formula & symmetry & case & functional & remark & result \\
\hline
Mg2Bi2O7 & C2/m & - & HSEsol & - & calculated smallest direct gap 2.253 eV; shear modulus (Hill average) 25.23 GPa; Young's modulus (Hill average) 69.15 GPa; Poisson's ratio (Hill average) 0.370; longitudinal speed of sound in a polycrystal 4.488 km/s; transverse speed of sound in a polycrystal 2.038 km/s \\
Mg2Sn3O8 (magnesium tin oxide) & C2/m & - & DFT (PBEsol) & - & highest zone-centre vibration of the computed cell 661.7 cm⁻¹ \\
NaIn2I3 & Immm & - & DFT (PBEsol) & - & bulk modulus 18 GPa \\
B1 Bi1 S4 Sr1 & C2/m & - & rev-vdW-DF2 & doubtful: it includes the strain energy of another functional's geometry & formation energy -1.03 eV per atom \\
rock-salt barium oxide & Fm-3m & under biaxial strain of +2.4% in the (001) plane & r2SCAN+D4 & - & energy relative to the unstrained cell 9.578 meV/atom; mean in-plane stress, positive in tension 3.043 GPa \\
LaCd2SnGe (lanthanum cadmium tin germanide) & I4mm & - & AM05 & - & density of states within about 0.2 eV of the Fermi level 0.341 states/eV per atom \\
YAlWS6 (yttrium aluminum tungsten sulfide) & P312 & - & DFT (PBEsol) & - & formation energy -0.97 eV per atom \\
C1 Si5 Y8 & I-4 & under biaxial strain of +1.2% in the (001) plane & r2SCAN+SOC & - & density of states within about 0.4 eV of the Fermi level 0.343 states/eV per atom; energy relative to the unstrained cell 3.689 meV/atom; mean in-plane stress, positive in tension 2.037 GPa \\
AgMn2InTe4 & I-42m & -0.75% biaxial strain in the (001) plane & r2SCAN meta-GGA & - & largest spin moment on one atom 4.448 μB; energy relative to the unstrained cell 0.456 meV/atom; mean in-plane stress, positive in tension -0.297 GPa \\
Ba2 H2 S1 & I4/mmm & - & N12 & - & volume 22.1 Å³ per atom \\
intermetallic Zr2MoAu & P4/mmm & shear strain of +0.75% between the [100] and [001] directions & HSE06 hybrid DFT & - & density of states within about 0.2 eV of the Fermi level 0.611 states/eV per atom; mean Fermi velocity 4.680 10⁵ m/s; energy relative to the unstrained cell -0.102 meV/atom; shear stress 0.028 GPa \\
Re1 S1 Te1 & F-43m & - & PET-OMat-S (machine-learned potential) & - & formation energy -0.41 eV per atom \\